Calculated properties

When Hg on the Al site in orthorhombic NiCu₅Al₂ (Fddd) (substitution level 1/8) is calculated with r2SCAN, the N(E) within ~0.4 eV of EF is 0.362 states/eV per atom. When the (001) surface plane of cubic Nb₄SbSe₈ (F4̄3m) (10.6 Å slab) is calculated with PBEsol, the N(E) within ~0.2 eV of EF is 0.550 states/eV per atom. When the (100) surface of Ru3RhAl4 (I4/mmm) (6.3 Å film) is calculated with r2SCAN+D3(BJ), the computed E_gap is 0.0 eV. When monoclinic Ca₂AgPdZn (C2/c) is calculated with r2SCAN, the theoretical density is 5.345 g/cm^3, the avg. NN distance rNN is 2.780 angstrom, the lattice parameter along the a axis is 10.00 angstrom, the cell parameter along the b axis is 5.674 angstrom, the length of lattice vector c is 8.808 angstrom and the β (conventional cell) is 116.5 deg. When monoclinic Cd₄ZnSeTe₄ (Cm) is calculated with HSE06, the separation of the closest pair of atoms is 2.483 angstrom. We ran r2SCAN on the (112̄0) surface plane of trigonal Li₃AcBi₂ (P3̄m1) (4.8 Å slab) and found that its surface energy σ is 0.6 J m⁻². We ran HSE06+D3 on a 2D slab of monoclinic In₂Ga₂S₃Se (Cm) (2 layers thick) (remark: doubtful) and found that its electron affinity χ is 4.1 eV. When the (0001) surface plane of rhombohedral Ca₂Mg₄Zn (R3̄m) (7.4 Å slab) is calculated with PBEsol (remark: doubtful), the N(E) within ~0.2 eV of EF is 0.545 states/eV per atom. When the (100) surface of SnHg3Se4 (I-42m) (12.5 Å film) is calculated with WC, the electron affinity χ is 4.3 eV. We ran r2SCAN on the (100) surface plane of tetragonal Y₂Sb (I4/mmm) (8.7 Å slab) and found that its surface energy σ is 1.0 J m⁻². We ran r2SCAN on the (100) surface of Ti2Al5 (C2/m) (11.3 Å film) and found that its surface energy σ is 1.9 J m⁻². When the (101̄0) surface plane of hexagonal ScPt₃Al₂ (P6₃/mmc) (11.1 Å slab) is calculated with LDA (remark: doubtful: it includes the strain energy of another functional's geometry), the surface energy σ is 2.3 J m⁻². When Se substituting for S (site 1 of 2) in Sc4SiS3 (I4/mmm) (1 in 12) is calculated with r2SCAN+SOC (remark: doubtful: it includes the strain energy of another functional's geometry), the ΔE_sub is 0.6 eV. We ran PBEsol on the (010) surface plane of orthorhombic Sr₂CdO₃ (Immm) (10.1 Å slab) and found that its electron affinity χ is 2.1 eV. We ran BEEF-vdW on the (11-20) surface of Y3PS2 (P-3m1) (7.8 Å film) and found that its N(E) within ~0.2 eV of EF is 0.548 states/eV per atom. We ran SevenNet-l3i5 (machine-learned potential) on tetragonal Pd₈Sn (I4/mmm) and found that its Hill shear modulus is 42.35 GPa, its Young's modulus E in the Hill approximation is 116.6 GPa, its elastic stiffness coefficient c11 is 232.0 GPa, its elastic stiffness coefficient c12 is 101.0 GPa, its elastic stiffness coefficient c13 is 140.3 GPa and its elastic stiffness coefficient c33 is 186.9 GPa. When the (110) surface plane of monoclinic TiTa₂Te₄ (C2/m) (6.9 Å slab) is calculated with optPBE-vdW, the N(E) within ~0.2 eV of EF is 0.667 states/eV per atom, the spin polarization ratio near the Fermi energy is 17.84 % and the largest atomic spin magnetic moment is 0.718 Bohr magnetons. We ran HSE06 on a neutral Sc vacancy defect (next to 4 Ag and 9 Sc) in tetragonal Sc₄RuAg (P4/mmm) (24-atom supercell, elemental reference states) (remark: doubtful: it includes the strain energy of another functional's geometry) and found that its defect formation energy is 1.6 eV. When Sn substituting for Sc (site 2 of 4) in Sr3Sc4O9 (R3) (1 in 8) is calculated with r2SCAN+D3(BJ) (remark: doubtful: the moment doesn't fit the electron count, so bands are partly filled on this k-mesh), the total spin moment per cell is 0.875 Bohr magnetons and the largest atomic spin magnetic moment is 0.160 Bohr magnetons. We ran PET-OMat-S (machine-learned potential) on Sc10Bi5Sb3Te2 (Amm2) and found that its bulk modulus B0 is 60 GPa. We ran HSE06 on Na2LiCa6N3Te3 (C2/m) and found that its E_form is -1.1 eV atom⁻¹. We ran DD-r2SCANH on rhombohedral TlAgMnSnBr₆ (R3) and found that its computed E_gap is 3.5 eV. When a 2D slab of InGeS₃ is calculated with r2SCAN+SOC, the computed maximum gap around the Fermi energy is 2.137 eV and the computed energy of the lowest unoccupied state relative to the highest occupied state is 2.137 eV. We ran PBEsol on the (112̄0) surface plane of rhombohedral RbIrTe₂ (R3̄m) (10.3 Å slab) (remark: doubtful: the gap is so narrow that the bands may be crossed or inverted) and found that its computed E_gap is 0.1 eV. We ran r2SCAN on P on the N site (site 2 of 5) in triclinic Sr₃Ga₃N₅ (P1̄) (substitution level 1/20) and found that its computed maximum gap around the Fermi energy is 1.826 eV and its computed energy of the lowest unoccupied state relative to the highest occupied state is 1.826 eV. We ran r2SCAN+SOC on a neutral Ir vacancy defect (site 3 of 3) in orthorhombic Ta₃Ir₅ (Cmmm) (supercell size: 32 atoms, chemical potential limit: Ir-rich) (remark: doubtful: it includes the strain energy of another functional's geometry) and found that its defect formation energy is 2.7 eV. We ran BLYP+D3 on the (112̄0) surface plane of rhombohedral Na₃LuCl₆ (R3̄) (14.0 Å slab) and found that its computed E_gap is 4.7 eV. We ran HSE06 on the (112̄0) surface plane of trigonal Mo₃RuCo₂Si₃ (P3m1) (7.9 Å slab) (remark: doubtful: it includes the strain energy of another functional's geometry) and found that its surface energy σ is 2.3 J m⁻². When a neutral Si vacancy defect (site 3 of 4) in orthorhombic Si₂CGe (Pmc2₁) (32-atom supercell, elemental reference states) is calculated with r2SCAN, the defect formation energy is 1.2 eV. We ran HSE06+D3(BJ) on a sheet of HfTeSe4 (P2/m) (3 layers) and found that its computed minimum direct energy gap is 1.353 eV. We ran r2SCAN on a substitutional I dopant in cubic selenium (Pm3̄m) (substitution level 1/32) (remark: doubtful) and found that its ΔE_sub is 0.5 eV. We ran LDA on the (100) surface plane of orthorhombic Sc₂ZrO (Cmmm) (4.8 Å slab) and found that its computed E_gap is 0.0 eV.